First-principles data

## R3m InGaZnO4 with Si substituted for 4% of the Ga atoms (4.9×10²⁰ cm⁻³), crystal with Ga and Zn in separate layers, periodic array of neutral dopants, at the undoped r2SCAN lattice, no spin-orbit coupling
TASK on r2SCAN geometries results
remark: not checked against measurements
height of the Fermi level above the conduction band bottom in the undoped crystal with the same free-electron density and a uniform neutralising background: 0.718 eV